DFT results

compound; symmetry; system; functional; remark; result
Ti-Au-Al compound Ti₃AuAl₂; P4/mmm, tetragonal; (110)-oriented surface, 8.0 Å film; r2SCAN; -; specific surface energy 1.80 J/m2
Ti-Rh compound Ti₇Rh; Immm, orthorhombic; (100)-oriented surface, 7.7 Å film; HISS; -; computed electronic band gap 0.00 eV
Ba6Mn6Zn6Se17S; Cm; -; r2SCAN; not the ground state; max. atomic spin moment ms 4.599 μB
Ga3 N1 P1 Sb1; C2, monoclinic; Se_{Sb}, 1 in 5; r2SCAN+SOC; -; energy of substitution -1.41 eV